Computed values

Q: What does ωB97M-V//ωB97X-D3(BJ) give for the gas-phase ligand exchange Mo((CH3)3CN)2(N(CH3)2)2 + Si2H6 → MoH((CH3)3CN)2(N(CH3)2) + CH3N(CH3)SiH2SiH3 (remark: not checked against measurements)?
A: The molar reaction enthalpy ΔrH at T = 298 K is 7.0 kJ mol⁻¹, the ΔrG(100 °C, 1 bar) is -1.7 kJ mol⁻¹, the ΔrG(200 °C, 1 bar) is -4.4 kJ mol⁻¹, the ΔrG(300 °C, 1 bar) is -7.2 kJ mol⁻¹ and the ΔrG(400 °C, 1 bar) is -10.1 kJ mol⁻¹.

Q: What does PW6B95-D3(BJ)//ωB97X-D3(BJ) give for the gas-phase abstraction pathway from SnCl₄ + CH₃ to SnCl₃ + CH₃Cl?
A: The molar reaction enthalpy ΔrH at T = 298 K is -17.5 kJ mol⁻¹.

Q: What does ωB97M-V//ωB97X-D3(BJ) give for the gas-phase insertion IrCl(CO)3 + SiCl2 → Ir(SiCl3)(CO)3 (remark: this method missed its lab check on transition metals' reaction enthalpies)?
A: The molar reaction enthalpy ΔrH at T = 298 K is -210.8 kJ mol⁻¹, the ΔrG(100 °C, 1 bar) is -144.4 kJ mol⁻¹, the ΔrG(200 °C, 1 bar) is -125.9 kJ mol⁻¹, the ΔrG(300 °C, 1 bar) is -107.5 kJ mol⁻¹ and the ΔrG(400 °C, 1 bar) is -89.2 kJ mol⁻¹.

Task: estimate the r2SCAN-D4//PBE0-D3(BJ) result for the gas-phase reaction Al(CH3CH(CH2)CH3)3 → AlH(CH3CH(CH2)CH3)2 + CH3C(CH2)CH3 (remark: the same calculation in ωB97M-V missed its lab check).
Answer: enthalpy change for the reaction at 298 K 107.5 kJ mol⁻¹

Task: estimate the ωB97M(2)//PBE0-D3(BJ) result for the gas-phase reaction Mo(NMe2)4 + HF → MoF(NMe2)3 + HNMe2 (remark: not checked against measurements).
Answer: ΔH(298 K) of reaction -44.4 kJ mol⁻¹

Task: estimate the PBE0-D3(BJ)//ωB97X-D3(BJ) result for the bimolecular gas-phase addition step H₂ + MoO₂Br₂ → MoH(O)(OH)Br₂ (remark: not checked against measurements).
Answer: molar reaction enthalpy ΔrH at T = 298 K 39.1 kJ mol⁻¹

Q: What does ωB97M(2)//PBE0-D3(BJ) give for the gas-phase reaction HfBr4 + H2O → HfBr3(OH) + HBr (remark: not checked against measurements)?
A: The ΔH(298 K) of reaction is 13.6 kJ mol⁻¹.

Q: What does r2SCAN-D4//PBE0-D3(BJ) give for the gas-phase reaction Sc(OtBu)3 + H2O → Sc(OH)(OtBu)2 + tBuOH (remark: not checked against measurements)?
A: The ΔH(298 K) of reaction is 10.4 kJ mol⁻¹.

Q: What does r2SCAN+rVV10//PBE0-D3(BJ) give for the gas-phase reaction Al(CH3CH(CH2)CH3)2(hfac) → Al(CF2C(O)CHC(CF3)O)(CH3CH(CH2)CH3) + CH3CH(CH2F)CH3 (hfac: hexafluoroacetylacetonate) (remark: not checked against measurements)?
A: The enthalpy change for the reaction at 298 K is 117.9 kJ mol⁻¹.

Task: estimate the r2SCAN+rVV10//PBE0-D3(BJ) result for the gas-phase reaction SiI2 → SiI + I.
Answer: enthalpy change for the reaction at 298 K 271.6 kJ mol⁻¹

Q: What does CCSD(T)//PBE0-D3(BJ) give for the gas-phase reaction SiMe2(OMe)2 + NH3 → SiMe2(NH2)(OMe) + MeOH (remark: not checked against measurements)?
A: The ΔH(298 K) of reaction is 52.6 kJ mol⁻¹.

Q: What does ωB97M-V//ωB97X-D3(BJ) give for the metathesis reaction Ti(CH₃)Cl₃ + Si₂H₆ → TiH(CH₃)Cl₂ + SiH₃SiH₂Cl in the gas phase (remark: not checked against measurements)?
A: The molar reaction enthalpy ΔrH at T = 298 K is 97.0 kJ mol⁻¹, the ΔrG(100 °C, 1 bar) is 84.9 kJ mol⁻¹, the ΔrG(200 °C, 1 bar) is 81.9 kJ mol⁻¹, the ΔrG(300 °C, 1 bar) is 78.9 kJ mol⁻¹ and the ΔrG(400 °C, 1 bar) is 75.9 kJ mol⁻¹.